At the HSE06@PBE level, a sheet of InS in R3m (2 layers) shows an ionization energy of 6.56 eV. According to r2SCAN+rVV10, an As_i^{×} center in cadmium metaarsenate in #162 (supercell size: 27 atoms, reference: pure elements) (remark: doubtful: it includes the strain energy of another functional's geometry) has a defect formation energy of 5.72 eV.